Computed values

## dissociative electron attachment to gas-phase SiBrI2 yielding SiBrI⁻ + I
PBE0-D3(BJ)//ωB97X-D3(BJ) results
remark: not checked against measurements
thermochemical onset at 0 K: 0.01 eV

## zinc blende AlN with Sc on 45.8% of the cation sites, stress-free, one quasi-random Al26Sc22N48 cell
LDA results
lattice constant a: 4.553 Å

## gaseous Hf(OiPr)3, name: triisopropoxohafnium
PBE0-D3(BJ)//ωB97X-D3(BJ) results
remark: not checked against measurements
first vertical ionization energy: 6.05 eV
adiabatic ionization energy: 5.67 eV
electron affinity at the fixed neutral geometry: 0.22 eV
adiabatic electron affinity EA_ad: 0.27 eV
VDE of the anion: 0.33 eV

## HCl adsorbed on silicon (100)-(2×1) terminated with one H per dimer atom, non-dissociative adsorption, θ = 0.85 nm⁻²
RPA+rSE@PBEsol//r²SCAN+rVV10 results
remark: not checked against measurements
E_slab+ads − E_slab − E_ads,free: -0.17 eV

## α-quartz silicon dioxide, complex of aluminum incorporated on the silicon sublattice and carbon incorporated on the silicon sublattice, charge 0, spin 1/2, about C1 symmetry, nucleus: O with 2 Si at 1.61 to 1.62 Å, 2.53 Å from the atom with the most spin
PBEsol on HSE06 geometries results
Fermi contact hyperfine coupling a_iso of ¹⁷O: -12.1 MHz
anisotropic part b of the ¹⁷O hyperfine interaction (A∥ = a_iso + 2b): -14.4 MHz
¹⁷O CQ: -4.38 MHz
integrated spin magnetization in the atom's Voronoi volume: 0.084 electrons

## bare amorphous InGaZnO4, Ti atom (bonded to 4 Cl, and to 2 O of the surface) of intact adsorbed TiCl4, coverage 0.86 per nm²
r²SCAN ΔSCF on r²SCAN+rVV10 geometries results
remark: not checked against measurements; one small patch, and a learned potential made the glass; less sure, as electrons probably drifted into a level that the hole pulls down; less sure for a transition metal in a compound
Ti 2p3/2 binding energy shift relative to Ti bonded to 4 Cl in gas-phase TiCl4: -0.87 eV
Ti 2p3/2 final-state shift (screening part only) vs. Ti bonded to 4 Cl in TiCl4(g): -1.63 eV

## an isolated pair of neutral P atoms, lowest electronic state found, classical scattering by the repulsive part of the potential, by centre-of-mass energy
scalar-relativistic MP2 results
remark: not checked against measurements
momentum-transfer cross section at 100 eV: 3.01 Å²
momentum-transfer cross section at 300 eV: 1.60 Å²
momentum-transfer cross section at 1000 eV: 0.727 Å²
momentum-transfer cross section at 3000 eV: 0.298 Å²

## fourth transition state in the aqueous cleavage of the Ge-Si bond of GeH2(OH)-SiH3 (a cluster model of SiGe) by F⁻, 3 further explicit waters, etchant at 1 mol/L, associative path; at this point: H transfer
B3LYP-D4/C-PCM results
Ge-Si bond distance (bond to the leaving group): 4.361 Å
magnitude of the imaginary frequency ν‡: 1050 cm^-1

## Mo (molybdenum) [Im-3m], substrate-free layer, 3 nm thick, parallel to the (111) plane, 33 monolayers, 300 K, transport along [1-21]
PBEsol on rescaled r²SCAN geometries results
remark: not checked against measurements
ballistic conductance divided by width (Gb/W): 20.6 G₀/nm
ballistic conductance per unit area: 0.535 ×10¹⁵ S/m²
bulk-normalized ballistic conductance per area: 0.419
ratio of electrical conductivity to that of the bulk for a common constant relaxation time: 0.206

## Si2N2O (disilicon dinitride oxide) [Cmc2_1], interstitial boron (B_{i}) diffusion, path: the lowest for long-range travel within one plane, charge -1
GGA-PBEsol results
remark: not checked against measurements
ΔP_min, lowest principal value of the transition-state elastic dipole tensor less the orientational average of the ground-state one (P > 0 for expansion): -7.7 eV
intermediate principal value of the saddle-point elastic dipole tensor relative to the orientation-averaged ground state (positive = expansive): -4.7 eV
max. principal value of the migration dipole tensor, transition state minus orientational average of the ground state (> 0 for expansion): 8.1 eV

## free-standing (101) slab of tetragonal (P42/nmc) Hf0.5Zr0.5O2 with 5 cation layers, Miller indices referred to a 3.6 × 3.6 × 5.2 Å cell, alternating Hf and Zr planes, under -3% biaxial strain, clean surfaces
r²SCAN+rVV10 results
remark: not checked against measurements
longitudinal in-plane stress along the cell's 6.95 Å side in an equally strained bulk crystal (tension taken as positive): -0.81 GPa
σyy of the identically strained bulk (in-plane y ⊥ 6.95 Å lattice vector, tensile > 0): 4.93 GPa
bulk shear stress magnitude τ at the same strain (in-plane, along the 6.95 Å cell edge): 0.01 GPa
tensile (+) or compressive (−) surface stress along the cell's 6.95 Å axis: 0.44 N/m
surface stress τ transverse to the 6.95 Å unit-cell edge (τ > 0 tensile): -2.37 N/m
absolute value of the shear surface stress τxy with x parallel to the 6.95 Å lattice vector: 0.01 N/m

## gas-phase NbO(NH2)2⁺ production via e⁻ + NbO(NH2)3 → NbO(NH2)2⁺ + NH2 + 2e⁻
B2GP-PLYP-D3(BJ)//ωB97X-D3(BJ) results
remark: not checked against measurements; a structure keeps a stray imaginary mode
thermochemical onset at 0 K: 10.95 eV

## amorphous HfO2 surface at a coverage of 6.7 OH per nm², N atom (in C11H24HfN3; bonded to H, 2 C and Hf; donating an H bond to O) of reacted HfCp(NMe2)3 (split into C9H17HfN2 (on O) and C2H7N (with H from the slab, with no bond to the surface)), adsorbate coverage of 0.84 per nm²
r²SCAN+rVV10 results
remark: one small patch, and a learned potential made the glass; other products may be lower
d_N-H: 1.02 Å
d_N-C: 1.47 Å
d_N-Hf: 2.61 Å
H-to-acceptor separation in the H bond donated to oxygen: 2.26 Å
height above the topmost non-hydrogen atom of the adsorbate-free surface: -0.5 Å

## non-crystalline In-Ga oxide of metal composition In:Ga = 2:1, O atom (bonded to 2 In and 1 Ga; 2.61 Å from the defect) at interstitial H (charge +1; as a hydroxyl; nearest metals Ga at 2.3 Å, Ga at 2.5 Å, In at 2.7 Å, In at 3.1 Å and In at 3.3 Å)
r²SCAN results
remark: such values missed their lab check; a learned potential made the glass; includes a lasting rearrangement of the glass
oxygen-17 quadrupolar coupling C_Q: 3.70 MHz
EFG tensor asymmetry: 0.86

## pristine rutile TiO2(110) after substitution of 2 Br for each of 5.2 O/nm², periodic surface cell, 1.15 nm² in area
HSE06//r²SCAN+rVV10 results
remark: a rebuilt layer, which a real surface needn't reach; sensitive to the slab's thickness
HOMO level of the slab's upper half relative to vacuum: -7.88 eV
vacuum-referenced CBM projected on the upper half of the slab: -5.45 eV

## 3C-SiC [F-43m], Er on C's site, charge +3, Er relaxed off the site, like an interstitial beside a vacancy, no free-carrier scattering, 1e20 defects/cm³
PBEsol (partly with r²SCAN force constants) + T-matrix and Boltzmann transport results
remark: the same calculation in r2SCAN missed its lab check on dopants that give free carriers; the defect's scattering is probably a little low; may not be converged in the phonon mesh; from a small supercell, whose images affect the defect strongly
lattice contribution to the thermal conductivity at 200 K: 128 W m⁻¹ K⁻¹
lattice contribution to the thermal conductivity at 400 K: 94.2 W m⁻¹ K⁻¹
lattice contribution to the thermal conductivity at 600 K: 75.9 W m⁻¹ K⁻¹

## exchange reaction NiCl2(g) + AlH3(g) → NiHCl(g) + AlH2Cl(g)
collision-limit rate theory on PW6B95-D3(BJ)//ωB97X-D3(BJ) results
remark: not checked against measurements; no saddle was found, and the real rate may be far lower; the pair may be trapped as a complex
log10 rate constant (upper bound, cm3 molecule-1 s-1, 100 °C, high-P limit): -9.3
log10 rate constant (upper bound, cm3 molecule-1 s-1, 200 °C, high-P limit): -9.3
log10 rate constant (upper bound, cm3 molecule-1 s-1, 300 °C, high-P limit): -9.3
log10 rate constant (upper bound, cm3 molecule-1 s-1, 400 °C, high-P limit): -9.2

## outward diffusion of H at the Al-terminated Al3Ta(110) surface, the most weakly bound atom of an adsorbed layer of 10.0 H atoms/nm² (7 per cell), with the others left on the surface, from its most stable site 2.15 to 5 Å deep to that up to 2.15 Å deep
RPBE on rescaled rev-vdW-DF2 geometries results
remark: not checked against measurements; a lower route may have been missed
overall energy barrier without zero-point correction: 0.95 eV

## tetragonal polymorph of ZrO2 (P42/nmc) with 6.25% of its cation sites taken by Y and 6.25% by Nb, epitaxially strained to the (001) plane of the polar phase at -2% biaxial strain, in its own lowest-energy orientation, single Zr28Y2Nb2O64 SQS
r²SCAN results
remark: not checked against measurements
shortest pseudocubic lattice parameter: 4.979 Å
bpc (apc ≤ bpc ≤ cpc): 5.187 Å
longest pseudocubic lattice constant: 5.245 Å

## clean (110) surface of RuAl, O atom (bonded to C and Si, and to Ru of the surface) of intact adsorbed Si(OEt)4, adsorbate coverage of 1.00 per nm²
RPBE ΔSCF on r²SCAN+rVV10 geometries results
remark: not checked against measurements; at best metastable, as a reacted form is lower
core-level O 1s binding-energy shift (relative to O bonded to C and Si in gaseous Si(OEt)4, after adding the adsorbate-free surface's work function): -0.95 eV

## one CH4 molecule on free-standing monolayer h-BN with a triangular nine-atom hole (six B and three N) whose 9 rim atoms each carry one H
transition-state theory on rev-vdW-DF2 on r²SCAN+rVV10 geometries results
remark: not checked against measurements; rough, by a factor of ten or more; no tunnelling
per-pore rate of crossing the membrane barrier as log₁₀(r/s⁻¹), from the free gas at 25 °C and 1 bar: 4.3
per-pore rate of crossing the membrane barrier as log₁₀(r/s⁻¹), from the free gas at 400 °C and 1 bar: 5.8

## uncovered Mo(110) vs. NH2/NH-terminated amorphous Si3N4 (4.3 and 4.3 per nm² respectively), initial uptake of MoCl5 after the inhibitor N,N-dimethylaniline (100 Pa; a layer with a one-molecule gap in each cell wherever it stays), 10 Pa precursor partial pressure
transition-state theory on rev-vdW-DF2//r²SCAN+rVV10 (no better than guessing on published processes) results
remark: this method missed its lab check on sticking probabilities; first steps on ideal surfaces, not a film's selectivity; one patch of a glass that a learned potential made; the limits are for a further step that takes 1 s or no time; the slab has a lower form; this approach missed its lab check on selectivity; uptake on Mo(110) may be too high; uptake on Si3N4 may be too high
lower limit of log_10[R_uptake(Mo(110))/R_uptake(Si3N4)] at 550 °C: 0.4
upper limit of log10 of the uptake rate on Mo(110) over that on Si3N4 at 550 °C: 1.4

## reaction Ta((CH3)3CN)(N(CH3)2)2* → Ta(N(CH3)2)2* + (CH3)3CN* on Si-terminated TaSi2(10-12)
r²SCAN+rVV10//rev-vdW-DF2 results
remark: this method puts whole depositions too far uphill
surface reaction energy ΔE, each adsorbate in its own cell: -0.15 eV

## Ti(OEt)4 adsorbed on hydroxylated α-Al2O3(0001), with 15.3 bridging OH per nm², non-dissociative adsorption, θ = 0.73 nm⁻²
r²SCAN+rVV10 results
q_ads (Bader, net): -0.01 e
vacuum level shift upon adsorption: -0.44 eV